Simulation summary

compound; symmetry; case; functional; remark; result
substrate-free ZrO2 film 6 cation layers thick, cut parallel to the (-111) plane of the monoclinic P21/c crystal; -; 2 H2O per face per 44 Å² cell, with 1 Sr substituting Zr and 1 O vacancy in the same cell, dopants in cation layer 2; LDA on r2SCAN+rVV10 geometries; "not checked against measurements; sensitive to the arrangement of H"; E_vac offset change vs. undoped film (dopant-side face − far face) -0.56 eV
Ru(0001), with a quarter layer of O in hcp hollows (2×2); -; "band of the Al-C stretch of CH3 bonded to Al and Ru (mixed with the Al-O stretch of O bonded to Al and three Ru; the higher in wavenumber of 2 such; one mode per cell) at the reacting site after the step AlMe3 → AlMe2* + Me*, A_cell = 1.0 nm²"; rev-vdW-DF2; "not checked against measurements; the product may have lower forms"; infrared band strength per cell for out-of-plane polarisation 3.7 km/mol
ordered Hf0.5Zr0.5O2; Pc; Si_Hf-W_Hf associate, polar orthorhombic phase, Hf and Zr in alternate (001) planes, charge -1, spin 3/2, about C1 symmetry, nucleus: Si with 4 O at 1.65 to 1.68 Å, part of the defect, 3.91 Å from the atom with the most spin; DD-PBE0 on HSE06 geometries; -; net spin within the atom's Voronoi cell 0.001 electrons
CH3OH* → CH3* + OH* on (CH3)3CN-precovered Mo(110) (2.9 (CH3)3CN/nm²); -; lateral cell area: 1.75 nm²; harmonic transition-state theory on rev-vdW-DF2; "this method missed its lab check on clean surfaces' barriers; a structure isn't fully relaxed; a lower path, on which other bonds change too, may exist"; "log10(kf/s⁻¹) at 200 °C 2.1; log10(kf/s⁻¹) at 300 °C 4.2; log10(kf/s⁻¹) at 400 °C 5.6; log10 of the reverse reaction rate per site in s⁻¹ at unit coverages and 300 °C -14.7; log10(sr) at 300 °C, with sr the reactive sticking coefficient without blocking by the layer -8.6"
fluorine substituting for oxygen in amorphous indium gallium oxide with In:Ga = 1:5; -; on a threefold O site with Ga neighbors at 1.84, 1.90 and 1.98 Å in the pristine host, Fermi energy at the conduction band edge, with respect to ½F2 and ½O2; HISS; "a learned potential made the glass; not checked against measurements; one site in one model"; E_form, charge state +1 -0.04 eV
aqueous oxidation of the Si-Sb bond of SiH2(OH)-SbH2 (a cluster model of antimony-doped silicon) by H2O2 with HF; -; stepwise oxidation, alternative to the lowest path found, 3 added explicit waters, 1 M preassembled etchant; PBE0-D3(BJ)/SMD//B3LYP-D4; this method missed its lab check; activation free energy at 25 °C (largest rise from the reactants or any earlier minimum) 83.5 kJ/mol
HfO2; Pca21; C on O's site next to Mg on Hf's site, charge -1, at a 3-fold site of O, C1 symmetry, local vibrational mode: the only one, mainly a stretch of O-C; RPBE at r2SCAN's lattice; its lab check passed, but had no case like this; wave number within the harmonic approximation 946 cm-1
metathesis reaction Sn(C2H5)(CH3)3 + Zn(C2H5)2 → Sn(C2H5)2(CH3)2 + Zn(C2H5)(CH3) in the gas phase; -; -; transition-state theory with Eckart tunneling on r2SCAN-D4//ωB97X-D3(BJ); not checked against measurements; "log10 k at 100 °C (high-pressure limit, k in cm³ molecule⁻¹ s⁻¹) -33.0; log10 k at 200 °C (high-pressure limit, k in cm³ molecule⁻¹ s⁻¹) -29.5; log10 k at 300 °C (high-pressure limit, k in cm³ molecule⁻¹ s⁻¹) -27.1; log10 k at 400 °C (high-pressure limit, k in cm³ molecule⁻¹ s⁻¹) -25.5"